Computed values

[r²SCAN] InSr2Ge2 (P4/mbm, no. 127): real dielectric function ε_1(633 nm) = -1.0, ε_2 at 633 nm = 19
[r²SCAN] W6V7 (R-3m, no. 166): real dielectric function ε_1(633 nm) = 7.9, ε_2 at 633 nm = 32
[r²SCAN] Ga8Zn3Sr3 (Immm, no. 71): real dielectric function ε_1(633 nm) = -3.3, ε_2 at 633 nm = 29
[r²SCAN] AgAsSeS (Pm, no. 6): real dielectric function ε_1(633 nm) = 8.7, ε_2 at 633 nm = 13
[r²SCAN] Rb2Hg7 (P-3m1): real dielectric function ε_1(633 nm) = 4.1, ε_2 at 633 nm = 6.2
[r2SCAN+rVV10] PmPo (Fm-3m, no. 225): real dielectric function ε_1(633 nm) = -0.10, ε_2 at 633 nm = 3.3
[r²SCAN] CuRhCaSr (Amm2, no. 38): real dielectric function ε_1(633 nm) = -2.4, ε_2 at 633 nm = 13
[r²SCAN] Ga2AuPd6 (Fmmm, no. 69): real dielectric function ε_1(633 nm) = -8.0, ε_2 at 633 nm = 15